| crystal | case | method | remark | log10 of the backward rate constant in s⁻¹ (300 °C, per site at unit coverages) | log10 of the reaction probability per collision from the gas (300 °C) |
|---|---|---|---|---|---|
| detachment of acac from SiH₃ in SiH₃OC(CH₃)(CHC(CH₃)(O))* on Mo(110), with both fragments remaining adsorbed | acac: acetylacetonate | harmonic transition-state theory on rev-vdW-DF2 | this method missed its lab check on barriers; it probably has a faster way to split | 4.6 | 0.0 |